DFT results

compound	symmetry	case	functional	remark	highest zone-center phonon [cm⁻¹]
In5As4Sb	I-4m2	-	r2SCAN	without LO-TO splitting	221
NaHgSbTe4	I-4	-	HSE12s	without LO-TO splitting	207
Sc3As2S	P-3m1	+3.6% biaxial strain in the (0001) plane	PBEsol	without LO-TO splitting	279
Cu2ZnSiS2Se2	Fmm2	-	PBEsol	without LO-TO splitting	452
Tl4GeSb2Te	I-42m	-	PET-MAD-S 1.6 (machine-learned potential)	without LO-TO splitting	197
SnGe	P3m1	-	MACE-MPA-0+D3(BJ) (machine-learned potential)	without LO-TO splitting	224
In5Al3N8	Cm	-	r2SCAN	without LO-TO splitting	732
Y2PtCd	Fm-3m	-	PBEsol	without LO-TO splitting	163
NiCu3	Pm-3m	on the lattice of NiPt3	r2SCAN	without LO-TO splitting	123
CdCu2GeTeSe3	Cm	on the lattice of MgCu2GeTeSe3	PBEsol	without LO-TO splitting	257
Rb4AlGa3Si2Ge2	Imm2	+0.8% uniaxial strain along [001]	PBEsol	without LO-TO splitting	424
V3MoN4	P-6m2	-	PBEsol	without LO-TO splitting	686
TiRuIrSn	I-4m2	-	PBEsol	without LO-TO splitting	243
beta-W	-	+1% uniaxial strain along [110]	r2SCAN	without LO-TO splitting	249
Cs2YbCl4	I4/mmm	+1.5% biaxial strain in the (001) plane	SevenNet-0+D3(BJ) (machine-learned potential)	without LO-TO splitting	220
TaIr	Cmmm	-	HSE06	without LO-TO splitting	188
PdAu2Sn4	R-3m	+2% uniaxial strain along [0001]	PBEsol	without LO-TO splitting	170
Pb2TiNbO6	P4/mmm	+1% biaxial strain in the (001) plane	HSE06	without LO-TO splitting	627
MgTeO4	I-4	-	SevenNet-0 (machine-learned potential)	without LO-TO splitting	815
Sr2CN2ClBr	Cm	-	PBEsol	without LO-TO splitting	2016
BeMn2O3	Imm2	on the lattice of BeZn2O3	PBEsol	without LO-TO splitting	793
TiWMo2Si8	Pmmm	-	PBEsol	without LO-TO splitting	430
SrHgIn2Ge	I4mm	-	PBEsol	without LO-TO splitting	190
MnTiF6	Fm-3m	+2% uniaxial strain along [111], other dimensions held	MACE-MPA-0 (machine-learned potential)	without LO-TO splitting	608
titanite-type CaGe2O5	C2/c	+2% biaxial strain in the (001) plane, other dimensions held	PBEsol	without LO-TO splitting	812
CaAl4As4Se	R3m	-	PBEsol	without LO-TO splitting	373
GaAl2B2N5	Cm	+1.8% shear strain between [001] and [010]	HSE06	without LO-TO splitting	1028
CdAs2	I4122	-	PET-OMAD-S (machine-learned potential)	without LO-TO splitting	246
Fe2CoGe	P4/mmm	-0.5% biaxial strain in the (100) plane	PET-OMat-S (machine-learned potential)	without LO-TO splitting	281
Li2CdThTe4	P2/m	-	PBEsol	without LO-TO splitting	270
Cd3Hg3Se2S4	Cm	-	PBEsol	without LO-TO splitting	280
Ag2BaGeCl6	R3	-	PBEsol	without LO-TO splitting	231